At the G0W0 from r²SCAN level, Rh<sub>4</sub>GaGe<sub>3</sub> [R3] shows a lifetime of electrons at 2 eV by G0W0 of 7.7 fs, an inelastic mean free path of electrons at 2 eV by G0W0 of 2.51 nm, an inelastic mean free path of electrons at 5 eV by G0W0 of 1.5 nm, a lifetime of holes at 2 eV by G0W0 of 4.2 fs and an inelastic mean free path of holes at 2 eV by G0W0 of 0.7 nm. At the G0W0 from r²SCAN level, NbPd2 [Immm] shows a lifetime of electrons at 2 eV by G0W0 of 6.2 fs, an inelastic mean free path of electrons at 2 eV by G0W0 of 2.4 nm, an inelastic mean free path of electrons at 5 eV by G0W0 of 1.5 nm, a lifetime of holes at 2 eV by G0W0 of 8.8 fs and an inelastic mean free path of holes at 2 eV by G0W0 of 2.3 nm. At the G0W0 from r²SCAN level, L12 FePd<sub>3</sub> [Pm-3m] (start: r²SCAN) shows a lifetime of electrons at 2 eV by G0W0 of 3.0 fs, an inelastic mean free path of electrons at 2 eV by G0W0 of 2.9 nm, a lifetime of holes at 2 eV by G0W0 of 4.0 fs, an inelastic mean free path of holes at 2 eV by G0W0 of 1.1 nm, an inelastic mean free path of electrons at 5 eV by G0W0 of 1.7 nm and a ratio of majority to minority electrons' paths at 2 eV by G0W0 of 7.6. At the G0W0 from r²SCAN level, Sc<sub>2</sub>RuIn [P4/mmm] shows a lifetime of electrons at 2 eV by G0W0 of 11.8 fs, an inelastic mean free path of electrons at 2 eV by G0W0 of 2.6 nm, an inelastic mean free path of electrons at 5 eV by G0W0 of 0.6 nm, a lifetime of holes at 2 eV by G0W0 of 9.8 fs and an inelastic mean free path of holes at 2 eV by G0W0 of 2.5 nm. At the G0W0 from r²SCAN level, silver antimony selenide (AgSbSe<sub>2</sub>) [R-3m] shows a lifetime of electrons at 2 eV by G0W0 of 23.0 fs, an inelastic mean free path of electrons at 2 eV by G0W0 of 15.4 nm, an inelastic mean free path of electrons at 5 eV by G0W0 of 2.3 nm, a lifetime of holes at 2 eV by G0W0 of 23.7 fs and an inelastic mean free path of holes at 2 eV by G0W0 of 17.3 nm. At the G0W0 from r²SCAN level, Y<sub>4</sub>RuIn<sub>3</sub> [Im-3m] (start: r²SCAN) shows a lifetime of electrons at 2 eV by G0W0 of 7.2 fs, an inelastic mean free path of electrons at 2 eV by G0W0 of 2.4 nm, a lifetime of holes at 2 eV by G0W0 of 3.8 fs, an inelastic mean free path of holes at 2 eV by G0W0 of 1.0 nm and an inelastic mean free path of electrons at 5 eV by G0W0 of 0.5 nm.